Computed values

Q: What does optB88-vdW//r2SCAN+rVV10 give for the reaction Ru(tmm)(CO)3 → Ru(tmm)(CO)2* + CO* (Ru(tmm)(CO)3 = tricarbonyl(trimethylenemethane)ruthenium) at a full inhibitor layer of (dimethylamino)dimethyl(octyl)silane (bound by SiMe2(nOct)(NMe2) → SiC12H28N* + ½ H2; 1.3 per nm²) on Cu(111) (clean surface) (slab cell with a surface area of 1.48 nm²) (remark: not checked against measurements; the inhibitors move aside, over an unknown barrier)?
A: The ΔE, separated reactants → adsorbed products is -0.61 eV.

Q: What does ωB97M-V//r2SCAN+rVV10 give for the reaction O-H* + Mo(NMe2)4 → O-Mo(NMe2)3* + HNMe2 (Mo(NMe2)4 = tetrakis(dimethylamido)molybdenum) on amorphous HfO$_2$ with 6.7 OH per 100 Å² of surface (slab cell with a surface area of 1.19 nm²) (remark: not checked against measurements; one patch of a glass that a learned potential made; the path was followed in a higher electronic state)?
A: The ΔE, separated reactants → adsorbed products is -2.30 eV and the energy cost of desorbing the volatile by-product is 0.96 eV.

Q: What does optB88-vdW//r2SCAN+rVV10 give for the reaction [C4H11O3Si]* + Mo(CO)6 → [C4H11O3Si]Mo(CO)5* + CO at a full inhibitor layer of butyltrihydroxysilane (bound by Si(nBu)(OH)3 → SiC4H11O3* + ½ H2; 5.6 per nm²), less one molecule per cell, on pristine (100) surface of TiN (slab cell with a surface area of 1.78 nm²) (remark: not checked against measurements)?
A: The ΔE, separated reactants → adsorbed products is 1.29 eV.

Q: What does rev-vdW-DF2//r2SCAN+rVV10 give for the reaction Ru(tmm)(CO)3 → Ru(tmm)(CO)2* + CO (Ru(tmm)(CO)3 = tricarbonyl(trimethylenemethane)ruthenium) at a full inhibitor layer of butanethiol (bound by BuSH + OH* → C4H9S* + H2O; 4.1 per nm²), less one molecule per cell, on amorphous MoO$_3$ with an OH density of 4.1 nm⁻², as a model of native Mo oxide (slab cell with a surface area of 1.46 nm²) (remark: not checked against measurements; one patch of a glass that a learned potential made)?
A: The ΔE, separated reactants → adsorbed products is 1.15 eV and the ΔE$_{rxn}$ (separated reactants → separated products) is 1.33 eV.